| formula | case | functional | remark | result |
|---|---|---|---|---|
| c-Si | substitutional Au dopant neighboring an interstitial F atom, charge +1, spin 1/2, about Cs symmetry, nucleus: Si with 4 Si at 2.35 to 2.36 Å, 3.69 Å from the atom with the most spin, mean of 2 alike | HSE06 | the isotropic part lacks core polarization | weakest principal silicon-29 hyperfine coupling -12.5 MHz; median-magnitude eigenvalue of A(²⁹Si) -13.1 MHz; silicon-29 hyperfine interaction along the principal axis of strongest coupling -21.4 MHz |
| O vacancy near the amorphous Al$_{2}$O$_{3}$/amorphous In$_{3}$GaZn$_{2}$O$_{8}$ interface | a-Al$_{2}$O$_{3}$ side of interface 1, d = 0.4 Å | r2SCAN | one site in one model; shallow levels aren't counted; a lower structure may be missing | stable defect charge from VBM to CBM of amorphous In$_{3}$GaZn$_{2}$O$_{8}$ 2 e |
| In-Ga-Zn oxide (amorphous, 5:1:6 metal atomic ratio) | In atom (bonded to 6 O; 3.93 Å from the defect) at an O vacancy holding two H (charge 0; as two H on metals; the missing O was bonded to 2 In and 1 Ga; nearest metals Ga at 1.8 Å, In at 2.1 Å, Zn at 3.0 Å, In at 3.2 Å and Zn at 3.4 Å) | r2SCAN | not checked against measurements; a learned potential made the glass; includes a lasting rearrangement of the glass; with the core hole its sign may differ | In 1s binding energy shift without final-state effects, relative to the In average in the defect-free film -0.22 eV; initial-state In 1s core-level binding energy shift relative to the same atom in the defect-free structure 0.00 eV |
| amorphous HfO$_{2}$ surface bearing 6.7 OH groups per nm² | reaction C5H13O3Si* + H* → C5H14O3Si at a full inhibitor layer of trimethoxy(propyl)silane (bound by Si(nPr)(OMe)3 + H* → SiC5H13O2* + CH4O; 2.5 per nm²), cell footprint 1.19 nm² | transition-state theory on ωB97M-V//r²SCAN+rVV10 | r2SCAN+rVV10 missed its lab check on layers' densities and losses; a higher saddle may lie on the way; one patch of a glass that a learned potential made; the loss may only thin the layer | base-10 logarithm of the per-site net rate in s⁻¹ at 150 °C, assuming no competing reactions -5.2; base-10 logarithm of the per-site net rate in s⁻¹ at 250 °C, assuming no competing reactions 0.0; base-10 logarithm of the per-site net rate in s⁻¹ at 350 °C, assuming no competing reactions 3.4; base-10 logarithm of the per-site net rate in s⁻¹ at 450 °C, assuming no competing reactions 5.6 |
| the reaction NH* → H* + N* on Rh(111) precovered with 4.0 C per nm² | 1.01 nm² cell | harmonic transition-state theory on optB88-vdW//rev-vdW-DF2 | the same calculation in rev-vdW-DF2 missed its lab check on clean surfaces' barriers | log10 of the site-normalized backward rate constant in s⁻¹ at unit coverages, 300 °C 5.9 |
| gas-phase proton-transfer reaction RhH(CO)$_{4}$ + N$_{2}$H$_{4}$ → Rh(NH$_{2}$NH)(CO)$_{4}$ + H$_{2}$ | - | PBE0-D3(BJ)//ωB97X-D3(BJ) | the same calculation in ωB97M-V missed its lab check on transition metals' reaction enthalpies; a species has a lower, rearranged form | Δ$_{r}$H(298 K) 99.7 kJ mol⁻¹ |
| In-Ga-Zn oxide (amorphous, 1:3:6 metal atomic ratio) | O atom (bonded to 1 In, 1 Ga and 2 Zn; 3.96 Å from the defect) at interstitial H (charge -1; as H on metal; nearest metals Zn at 1.7 Å, In at 1.9 Å, Zn at 2.8 Å, Zn at 2.9 Å and Zn at 3.2 Å) | r2SCAN | such values missed their lab check; a learned potential made the glass; usually not the lowest form at this charge | oxygen-17 quadrupolar coupling C_Q -1.68 MHz; EFG tensor asymmetry 0.33 |
| interstitial hydrogen near the interface between amorphous ZrO$_{2}$ and the underlying amorphous Al$_{2}$O$_{3}$ | 2.8 Å inside a-ZrO$_{2}$ from interface 1, coordinated by 1 O (q = +1) or 2 Zr (q = -1), E$_{F}$ = E$_{V}$ of a-ZrO$_{2}$, H$_{2}$ molecule reference | r2SCAN | one site in one model; not checked against measurements | formation energy (q = -1) 3.70 eV |